First-principles data

Task: estimate the r2SCAN on HSE06 geometries result for C on O's site next to N on O's site in α-quartz SiO2 [P3221] (charge 0, spin 1/2, about C1 symmetry, nucleus: O with 2 Si at 1.61 to 1.62 Å, 2.81 Å from the atom with the most spin).
Answer: C_Q(¹⁷O) -5.22 MHz and local spin population from Voronoi analysis 0.021 electrons

Task: estimate the HSE06 + transition-state theory with a kT/h prefactor result for V_O near the orthorhombic Hf0.5Zr0.5O2(100)/amorphous SiO2 interface (5.0 Å into the amorphous SiO2 from interface 1, total charge +1, reaction: Si-H-Si → Si-Si + H on a nearby anion) (remark: one path at one site in one model; not checked against measurements).
Answer: log10 k_f (k_f in s⁻¹, ZPE-corrected) at 125 °C -5.0 and log10 k_f (k_f in s⁻¹, ZPE-corrected) at 400 °C 2.5

Task: estimate the r2SCAN+rVV10 result for the etch step *Cu + *H → CuH(g) (the Cu is an adatom, and takes H from the terrace) on (100) surface of copper carrying 1.0 H per nm² on the terrace (1.01 nm² slab cell).
Answer: zero-point correction to the activation barrier -0.01 eV and zero-point contribution to ΔE_rxn to the separated products -0.02 eV

Task: estimate the a collision-limit estimate on ωB97M(2)//PBE0-D3(BJ) result for the gas-phase reaction SbEt → Sb + Et (remark: not checked against measurements).
Answer: common logarithm of an upper bound on the high-pressure-limit rate constant in s⁻¹ at 200 °C -4.8, common logarithm of an upper bound on the high-pressure-limit rate constant in s⁻¹ at 300 °C -1.1 and common logarithm of an upper bound on the high-pressure-limit rate constant in s⁻¹ at 400 °C 1.5

Q: What does r2SCAN meta-GGA give for interstitial P in amorphous Ta36Si14N50 (geometry-optimized from the largest cavities, site average) (remark: this method missed its lab check; a learned potential made the glass; the glass settled further at some sites; single hops understate the barrier to diffusion)?
A: The lowest single-hop migration barrier is 1.23 eV and the solution energy at the saddle point of the lowest-barrier hop, relative to bulk P is 1.62 eV.

Task: estimate the PBE0-D3(BJ) result for the gas-phase reaction Ga(OAc)3 → Ga(OAc)2 + OAc.
Answer: Ga-O bond distance to the departing ligand in the reactant complex 2.004 Å, total Wiberg-Mayer bond order to the leaving ligand 0.80, total Bader charge of the departing ligand in the reactant complex -0.67 e and electronic dissociation energy to frozen fragments 454 kJ mol⁻¹

Task: estimate the HISS result for interstitial F in amorphous InGaZnO4 (cooled at 3 K/ps) (at a site where it rests at charge -1 as a fluoride ion, with F bonded to Zn at 1.97 Å, Zn at 2.06 Å, Fermi level at the conduction band minimum, against ½F2) (remark: a learned potential made the glass; not checked against measurements; one site in one model).
Answer: formation energy at charge -1 -3.70 eV

Task: estimate the r2SCAN+rVV10//rev-vdW-DF2 result for the conversion of MoF5* and H* into MoF4* and HF* over the silicon-terminated (10-11) facet of hexagonal MoSi2 (remark: the same calculation in rev-vdW-DF2 missed its lab check; the surface itself rearranges).
Answer: E_act vs. separately adsorbed reactants 2.15 eV